DFT results

| compound | symmetry | system | functional | remark | surface energy [J/m2] |
|---|---|---|---|---|---|
| Co<sub>2</sub>ZrY<sub>2</sub>(1 0 0) surface | No. 71 | film thickness 3.8 Å | PET-OMat-S (machine-learned potential) | - | 1.20 |
| MoTa<sub>2</sub>(11-20) surface | No. 164 | film thickness 9.1 Å | DFT (PBEsol) | - | 2.77 |
| ZnCd<sub>4</sub>SeTe<sub>4</sub>(0 1 0) surface | No. 8 | film thickness 4.5 Å | DFT (LDA) | doubtful: it includes the strain energy of another functional's geometry | 0.38 |
| Ga<sub>2</sub>CuPdBa(1 1 0) surface | No. 129 | film thickness 6.5 Å | hybrid DFT (HSE06) | doubtful: it includes the strain energy of another functional's geometry | 0.72 |
| La2Rh | R-3m | (11-20) surface, 10.6 Å film | optPBE-vdW | doubtful: it includes the strain energy of another functional's geometry | 0.96 |
| WTa<sub>5</sub>(0 1 0) surface | No. 65 | film thickness 13.9 Å | r2SCAN+SOC | - | 2.65 |
| Y4Ru2Ag | R-3m | (0001) surface, 7.7 Å film | DFT (r2SCAN) | - | 1.03 |
| Ag4Zn2Ga5 | C2/m | (100) surface, 9.5 Å film | DFT (PBEsol) | - | 0.68 |
| PdTa(1 0 0) surface | No. 129 | film thickness 9.8 Å | CHGNet 0.3.0 (machine-learned potential) | - | 1.76 |
| Al<sub>4</sub>Ni<sub>2</sub>PtCo(1 1 0) surface | No. 99 | film thickness 10.2 Å | PET-OMat-S (machine-learned potential) | - | 1.54 |
| RhSb | Pnma | (001) surface, 12.6 Å film | DFT (LDA) | doubtful: it includes the strain energy of another functional's geometry | 1.28 |
| InPtZr(1 1 0) surface | No. 216 | film thickness 11.2 Å | r2SCAN+SOC | doubtful: it includes the strain energy of another functional's geometry | 1.51 |